Simulation summary

When manganese orthogermanate (Mn2GeO4) (No. 74) is calculated with r²SCAN, the magnetic moment is 0.00 μB/atom. We ran RPBE on zirconium monoboride (ZrB) (No. 62) (slab: large) and found that its RPBE adsorption energy of H is -1.10 eV, its ΔE_CH3* (RPBE) is -0.19 eV and its ΔE_H* − ΔE_CH3* from RPBE is -0.92 eV. When Gd7InNb8O32 (No. 5) is calculated with HSE06, the calculated Eg is 4.90 eV. We ran r²SCAN on WMo (Cmmm) and found that its ΔHf is 0.00 eV/atom.